Computed values

Ni3Al4 (C2/m) by rev-vdW-DF2 (remark: doubtful: it includes the strain energy of another functional's geometry) -> formation energy -0.4 eV per atom
Cd8S4Te3Se (P3m1), P substituting for S (site 2 of 2), 25% P by PBEsol+D3(BJ) (remark: doubtful) -> net spin moment of the cell 0.184 μB, largest spin moment on one atom 0.021 μB
Ag2Cd (P63/mmc) by PET-OMat-S (machine-learned potential) -> volume 20 Å³ per atom
hexagonal CdSe by HSE06@PBE -> theoretical widest gap near the Fermi level 1.530 eV, theoretical gap between filled and empty levels 1.530 eV [expt.: band gap 1.8 eV (hexagonal)]
(110)-oriented zinc-blende AlP surface, 3.9 Å film by DFT (LDA) -> ionization potential 6.2 eV
Zn2SeTe (P3m1), neutral Zn vacancy (V_Zn) (next to 1 Se and 3 Te), under +3% of biaxial strain in the (0001) plane, 36-atom cell, from the pure elements by MACE-MPA-0 (machine-learned potential) -> formation energy 1.9 eV
Pd4GeSi3 (Pm) by LAK -> density of states within about 0.4 eV of the Fermi level 0.243 states/eV per atom
Ge7Si (P3m1), neutral F interstitial (F_i), 32-atom cell, Si-rich by RPBE -> formation energy -1.8 eV
Ga3PAsSb (P3m1) by PET-MAD-S 1.6+D3(BJ) (machine-learned potential) -> lowest optical phonon at the zone centre (negative if imaginary) 52.12 cm⁻¹
GaAlNAs (P3m1), neutral Ga on the Al site (Ga_Al), 36-atom cell by PBE+D4 (remark: doubtful) -> density of states within about 0.4 eV of the Fermi level 0.119 states/eV per atom
PtIr2PdGe2Si2 (Pm) by MACE-MPA-0 (machine-learned potential) -> formation energy -0.5 eV per atom
MgBC (P-6m2), (11-20) surface, 7.1 Å film by PW91 (remark: doubtful: it includes the strain energy of another functional's geometry) -> surface energy 1.5 J/m²
galena (PbS) (Fm-3m), neutral Pb-on-S antisite, 32-atom cell by vdW-DF -> theoretical gap between filled and empty levels 0.000 eV
Fe3CoNi8 (Pmmm) by MACE-MPA-0 (machine-learned potential) -> formation energy -0.1 eV per atom
Li4Zn4As3P (P-43m) by PET-OMat-S (machine-learned potential) -> shear modulus (Hill average) 49.78 GPa, Young's modulus (Hill average) 118.9 GPa, highest zone-centre vibration of the computed cell 372.9 cm⁻¹, energy of mixing from LiZnP and LiZnAs in the F-43m structure 3.432 meV/atom, Poisson's ratio (Hill average) 0.194, longitudinal speed of sound in a polycrystal 5.473 km/s
Ge2As2Te5 (P-3m1), neutral As vacancy (V_As), 36-atom cell, from the pure elements by rev-vdW-DF2 (remark: doubtful) -> formation energy 0.5 eV